DFT results

At the r²SCAN+rVV10 level, Sr2HgPb intermetallic (space group Fm-3m) shows a density of 7.46 g/cm³ and a cohesive energy of 2.66 eV/atom.

At the r²SCAN+rVV10 level, bismuth aluminum telluride (BiAl3Te6) (space group P-1) shows a density of 5.23 g/cm³, an energy above competing phases of 55 meV/atom and a cohesive energy of 3.29 eV/atom.